Computed values

Formula	Symmetry	Case	Theory	Remark	Result
4H-SiC(0001), with one H on each top Si atom, after adsorbing 2.0 HCl per nm²	-	reaction HCl(g) → HCl(surface, split or whole), cell area 0.98 nm²	rev-vdW-DF2//r2SCAN+rVV10	r2SCAN+rVV10 missed its lab check on metals; a rebuilt layer, which a real surface needn't reach; on the hexagonally stacked one of this polytype's two terraces	mean reaction energy between zero coverage and this coverage -0.51 eV; average ΔE of reaction over the coverage range from 1.0 per nm² to the present coverage -1.38 eV
reaction Ni(Me-amd)* → Ni* + Me-amd* on Ni-terminated δ-Ni2Si(100) (axes b < a < c)	-	Me-amd: N,N'-dimethylacetamidinate	harmonic transition-state theory on optB88-vdW//rev-vdW-DF2	the same calculation in rev-vdW-DF2 missed its lab check on barriers	decadic logarithm of the forward rate coefficient in s⁻¹ at 200 °C 9.2; decadic logarithm of the forward rate coefficient in s⁻¹ at 300 °C 9.8; decadic logarithm of the forward rate coefficient in s⁻¹ at 400 °C 10.3; log₁₀(k_−1/s⁻¹), reverse step, per site with θ = 1 for each reacting adsorbate, T = 300 °C 10.0
bare ruthenium(0001)	-	reaction RuCp2 → C10H9Ru* + H* (by C-H scission; RuCp2 = bis(cyclopentadienyl)ruthenium) at a full inhibitor layer of trimethoxy(propyl)silane (bound by Si(nPr)(OMe)3 → SiC6H15O3* + ½ H2; 1.9 per nm²), 1.57 nm² surface unit cell, gas-phase pressure of 10 Pa	transition-state theory on optB88-vdW//r2SCAN+rVV10	not checked against measurements; assumes that the H is carried off; the inhibitors move aside, over an unknown barrier; with estimated vibrations	log10 of the net rate per site in s⁻¹ at 150 °C, ignoring competing reactions -4.0; log10 of the net rate per site in s⁻¹ at 250 °C, ignoring competing reactions -3.3; log10 of the net rate per site in s⁻¹ at 350 °C, ignoring competing reactions -2.8
β-Si3N4(0001) with 6.0 F and 6.0 NH per nm²	-	etch step (*N)2(*NH)SiF + HF(g) + HF(g) → (*N)2SiF2···*NH2 + HF(g) (HF adding across the Si-N back bond (to *NH), with a second HF as the proton's relay), 1.50 nm² cell	HSE06-D3(BJ)//r2SCAN+rVV10 with a CCSD(T) cluster correction	r2SCAN+rVV10 missed its lab check on barriers; a lower path may exist	activation energy from the adsorbed state 1.29 eV; TS energy relative to isolated reactants 0.68 eV; reverse barrier from the adsorbed products 0.63 eV
ClCO + Cl⁺ + 2e⁻ channel in the electron ionization of gas-phase COCl<sub>2</sub>	-	-	B2GP-PLYP-D3(BJ)//ωB97X-D3(BJ)	not checked against measurements	thermochemical threshold at 0 K 16.06 eV
clean (111) surface of iridium	-	C atom (bonded to H, 2 C and Zr; one of 5 alike) of intact adsorbed ZrCp(NMe2)3, surface concentration Γ = 0.98 nm⁻²	r2SCAN ΔSCF on r2SCAN+rVV10 geometries	not checked against measurements; at best metastable, as a reacted form is lower	initial-state part of the C 1s shift (relative to C bonded to H, 2 C and Zr in gaseous ZrCp(NMe2)3, after adding the adsorbate-free surface's work function) 2.26 eV
O vacancy in a stack of monoclinic HfO<sub>2</sub>(010) sandwiched between Mo(110) electrodes	-	1.6 Å from the outermost atomic plane of the electrode at interface 1, coordinated by 2 Hf and 2 Mo, 9.4×10¹³ cm⁻²	LAK	one site in one model; only its sign was checked against measurements	ΔΦ<sub>B</sub>,n (> 0 when the effective work function increases) 0.04 eV
Cl transfer from adsorbed Al(N(CH<sub>3</sub>)<sub>2</sub>)3Cl to the Al-terminated θ-CuAl<sub>2</sub>(001) surface (leaving adsorbed Al(N(CH<sub>3</sub>)<sub>2</sub>)3)	-	-	rev-vdW-DF2	this method puts whole depositions too far uphill	reaction energy with each species adsorbed separately 0.34 eV
MoP	P-6m2	Co migration by the vacancy mechanism, on P's site, paired with a vacancy of P	r2SCAN	-	Bader charge of Co in the lowest-energy configuration -0.12 e; μ(Co) in the lowest-energy state 1.86 μB; ΔV<sub>rel</sub> (ground state) -4.4 Å^3; minimum Co-Mo distance in the ground state 2.49 Å; minimum Co-P distance in the ground state 3.10 Å
O/TiN(111) (1 ML in bulk-continuation N sites, 1/3 of the O present as OH)	-	O atom (bonded to 3 Ti of the surface) of reacted OH (split into O (on Ti) and H2O (with OH from the slab, with no bond to the surface)), surface concentration Γ = 1.08 nm⁻²	RPBE ΔSCF on r2SCAN+rVV10 geometries	its lab check passed, but had no case like this; an idealized termination; other products may be lower	oxygen 1s electron binding energy below the Fermi level after calibration against a single experimental peak 529.97 eV
adsorbate-free TiN(100) paired with non-crystalline SiO<sub>2</sub> bearing 4.1 OH per square nanometre	-	initial uptake of bis(ethylbenzene)molybdenum after the inhibitor trimethoxy(propyl)silane (100 Pa; a layer with a one-molecule gap in each cell wherever it stays), p<sub>precursor</sub> = 10 Pa	transition-state theory on optB88-vdW//r2SCAN+rVV10 (no better than guessing on published processes)	r2SCAN+rVV10 missed its lab check on sticking probabilities; first steps on ideal surfaces, not a film's selectivity; one patch of a glass that a learned potential made; the limits are for a further step that takes 1 s or no time; the slab has a lower form; this approach missed its lab check on selectivity; uptake on SiO2 is rough; uptake on TiN(100) may be too high	lower-bound log₁₀ uptake-rate ratio, TiN(100)/SiO<sub>2</sub>, at 150 °C -6.6; lower-bound log₁₀ uptake-rate ratio, TiN(100)/SiO<sub>2</sub>, at 250 °C 6.1; lower-bound log₁₀ uptake-rate ratio, TiN(100)/SiO<sub>2</sub>, at 350 °C 5.1; upper bound on log10(r_TiN(100)/r_SiO<sub>2</sub>) at 150 °C -3.4; upper bound on log10(r_TiN(100)/r_SiO<sub>2</sub>) at 250 °C 14.9; upper bound on log10(r_TiN(100)/r_SiO<sub>2</sub>) at 350 °C 14.8
rhombohedral GeTe	-	Re on the Ge site	r2SCAN+rVV10 with HSE06 band edges	spin-orbit coupling matters here, and is left out; less sure for a partly filled d or f shell; a charge may not be stable; this method missed its lab check	(2+/1+) thermodynamic transition level above the valence band edge 0.24 eV; (2+/1+) thermodynamic transition level below the conduction band edge 0.48 eV; (1+/0) thermodynamic transition level above the valence band edge 0.32 eV; (1+/0) thermodynamic transition level below the conduction band edge 0.40 eV; (0/1-) thermodynamic transition level above the valence band edge 0.49 eV; (0/1-) thermodynamic transition level below the conduction band edge 0.23 eV
NaCl-type Al<sub>0.83</sub>Sc<sub>0.17</sub>N with Gd substituting 4.17% of the cations	-	no applied stress, one SQS realization with cell contents Al<sub>38</sub>Sc<sub>8</sub>Gd<sub>2</sub>N<sub>48</sub>	HSE06 on r2SCAN+rVV10 geometries	the same calculation in r2SCAN+rVV10 missed its lab check	energy referenced to the wurtzite polymorph 271.7 meV per formula unit
monoclinic-phase (001) HfO<sub>2</sub> on top of a-SiO<sub>2</sub>	-	O atom (bonded to 3 Hf at 2.04 to 2.13 Å; 2.6 Å from the defect's centre; 4.5 Å into the monoclinic HfO2 from the interface) at interstitial H (charge -1; 4.5 Å into the monoclinic HfO2 from the interface) in a stack	PBEsol ΔSCF on HSE06 geometries	atoms' shifts narrowly missed their lab check; one small model of the interface	O 1s XPS peak shift on the binding-energy scale, measured from the mean position inside the defect-free monoclinic-phase HfO<sub>2</sub> -0.40 eV; initial-state binding-energy shift ΔE<sub>init</sub> of O 1s w.r.t. the interior average of pristine monoclinic-phase HfO<sub>2</sub> -0.41 eV; O 1s core-level shift due to final-state effects, taking as reference the mean line inside the defect-free monoclinic HfO<sub>2</sub> layer 0.01 eV
surface decomposition of AlBrI<sub>2</sub>* to AlBrI* + I* on the Al termination of Al<sub>3</sub>Ta(110)	-	-	rev-vdW-DF2	-	aluminum-iodine distance in the activated complex (bond being broken) 4.72 Å; ν‡ (magnitude of the imaginary frequency, fixed slab) 18 cm^-1; Q<sub>ads</sub>^TS (Bader, net) -1.10 e; ZPE difference between transition state and initial state 0.00 eV
unsupported 8-cation-layer (011) slab cleaved from ferroelectric o-HfO<sub>2</sub> (Pca21)	-	[001] polar axis, adsorbate-free, equilibrium in-plane lattice, areas and face polarity taken before relaxation	r2SCAN+rVV10	not checked against measurements; the film left that phase as it relaxed, and what it became depends on the search	cation layer 1 effective coordination number (layers numbered from the +P face) 5.9; cation layer 2 effective coordination number (layers numbered from the +P face) 6.7; cation layer 3 effective coordination number (layers numbered from the +P face) 6.6; cation layer 4 effective coordination number (layers numbered from the +P face) 6.6; cation layer 5 effective coordination number (layers numbered from the +P face) 6.6; cation layer 6 effective coordination number (layers numbered from the +P face) 6.6
amorphous mixed oxide of indium, gallium and zinc in the atomic proportions 3:1:2	-	O atom (bonded to 3 Ga; 2.92 Å from the defect) at an O vacancy (charge 0; the missing O was bonded to 2 In, 1 Ga and 1 Zn; nearest metals Ga at 1.5 Å, In at 1.9 Å, Zn at 2.0 Å, In at 2.6 Å and Ga at 3.0 Å)	LAK on r2SCAN geometries	such values missed their lab check; a learned potential made the glass	¹⁷O quadrupolar coupling constant C_Q 5.57 MHz
Cu<sub>2</sub>O(100) with 5.6 bridging OH/nm² (model of native copper oxide)	-	reaction [C2H3O2]* + HfCl4 → Cl* + [C2H3O2]HfCl3* at a full inhibitor layer of acetic acid (bound by AcOH + OH* → C2H3O2* + H2O; 5.6 per nm²), less one molecule per cell,, supercell area of 1.43 nm²	HSE06-D3(BJ)//r2SCAN+rVV10	not checked against measurements	reaction energy before product desorption, relative to the separated reactants -1.29 eV
the reaction CH2C* → CHC* + H* on Al/Ni-terminated NiAl(110)	-	-	r2SCAN+rVV10//rev-vdW-DF2	the same calculation in rev-vdW-DF2 missed its lab check	activation energy from the adsorbed reactant 0.83 eV
hydroxylated α-Al2O3(0001), with 15.3 bridging OH per nm²	-	O atom (in CH3O3S; bonded to S; accepting 2 H bonds from O; one of 2 alike) of the adsorbed product of the step OH* + MeSO3H → O3SMe* + H2O, coverage 0.73 per nm²	PBEsol ΔSCF on r2SCAN+rVV10 geometries	not checked against measurements; the product may have lower forms	shift in oxygen 1s binding energy from that of oxygen bonded to sulfur in methanesulfonic acid vapor -2.15 eV
SiBr<sub>2</sub>(CH<sub>3</sub>)<sub>2</sub>* on Mo(110)	-	-	rev-vdW-DF2	this method missed its lab check on binding energies	harmonic Gibbs free energy of adsorption at 10 Pa and 200 °C 0.31 eV; harmonic Gibbs free energy of adsorption at 10 Pa and 300 °C 0.56 eV; harmonic Gibbs free energy of adsorption at 10 Pa and 400 °C 0.81 eV
CHF<sub>3</sub> on hydroxyl-covered rutile SnO<sub>2</sub> (110) with μ1-OH and bridging OH densities of 4.7 and 4.7 nm⁻², respectively	-	adsorbed without dissociation, 0.78/nm²	RPBE-D3//r2SCAN+rVV10	not checked against measurements; depends on the slab's thickness	adsorption energy, defined as E(adsorbate/surface) − E(surface) − E(free adsorbate) -0.24 eV
reaction La(OH)(g) + e⁻ → La⁺(g) + OH⁻(g) + e⁻	-	-	r2SCAN-D4//ωB97X-D3(BJ)	not checked against measurements; an atom's spin-orbit lowering may be too small	thermochemical threshold at 0 K 9.11 eV
2H-WSe<sub>2</sub>	-	Re on the W site	DD-RSH-CAM	a charge may not be stable	lowest stable net charge -1 e
amorphous Ga<sub>2</sub>O<sub>3</sub> (a-Ga<sub>2</sub>O<sub>3</sub>)	-	Ga atom (bonded to 5 O at 1.89 to 1.99 Å), defect-free, melt-quenched sample 3	HSE06 on r2SCAN geometries	such values missed their lab check; a learned potential made the glass	⁷¹Ga quadrupolar coupling constant C_Q 30.6 MHz
CH(O)CHCHCHCH ring adsorbed on Ni(111)	-	-	rev-vdW-DF2	-	Bader net charge Q<sub>ads</sub> -0.76 e; Δφ on adsorption at 0.85 nm² per adsorbate -0.94 eV; maximum harmonic vibrational wavenumber of the adsorbate 3073 cm^-1
an adlayer of SiCl on Ni/Si-terminated NiSi(010) (axes b < a < c)	-	1.16 nm² cell	r2SCAN+rVV10//rev-vdW-DF2	not checked against measurements; the surface itself rearranges	adlayer energy of formation normalized per adsorbate, 10.4 adsorbates per nm², reference gases SiH<sub>4</sub>, HCl and H<sub>2</sub> -1.34 eV
surface decomposition of SiCl<sub>2</sub>I* to SiCl<sub>2</sub>* + I* on the Si termination of Mo<sub>3</sub>Si(110)	-	-	harmonic transition-state theory on r2SCAN+rVV10//rev-vdW-DF2	the same calculation in rev-vdW-DF2 missed its lab check on barriers	decadic logarithm of the forward rate coefficient in s⁻¹ at 200 °C 11.7; decadic logarithm of the forward rate coefficient in s⁻¹ at 300 °C 11.9; decadic logarithm of the forward rate coefficient in s⁻¹ at 400 °C 12.0; log₁₀(k_−1/s⁻¹), reverse step, per site with θ = 1 for each reacting adsorbate, T = 300 °C 11.4
reaction Rh(EtCp)(chd)* + O* → Rh(cyclo[CH2CHCHCHCHCH])(EtCp)* + OH* on Rh(211)	-	chd: 1,3-cyclohexadiene	rev-vdW-DF2	the barrier may be too low, as DFT didn't follow the whole path; a much lower path may exist	carbon-hydrogen distance in the activated complex (bond being broken) 1.36 Å; H-O bond length in the transition state (forming bond) 1.41 Å; ν‡ (magnitude of the imaginary frequency, fixed slab) 1345 cm^-1; Q<sub>ads</sub>^TS (Bader, net) -0.22 e; ZPE difference between transition state and initial state 0.00 eV
Cl-covered Cu(110) at a coverage of 5.6 Cl atoms/nm², starting from the clean surface	-	cell area 0.72 nm²	r2SCAN+rVV10	this method missed its lab check on level shifts	work function 5.99 eV; change in work function from the unmodified surface 1.45 eV
bare cobalt(0001)	-	reaction C6H6N* + H2 → aniline + H* at a full inhibitor layer of aniline (bound by aniline → C6H6N* + ½ H2; 2.0 per nm²), supercell area of 1.47 nm²	r2SCAN+rVV10	-	partial charge of the reacting N atom at the transition state from Bader analysis -1.17 e
clean Ge(001)-2×1 with +1.5% in-plane biaxial strain	-	reaction SiHCl3(g) → SiHCl2* + Cl* (dissociative adsorption; the two halves go to facing atoms of two dimer rows) at whichever two nearby dimer atoms give the lowest path (bare Ge and bare Ge), surface supercell of 2.64 nm²	rev-vdW-DF2//r2SCAN+rVV10	not checked against measurements	reactant adsorption energy (negative if bound) -0.42 eV; E(product) − E(separated reactants) -1.07 eV; E<sub>rxn</sub> at the most stable site found (product vs. separated reactants) -1.37 eV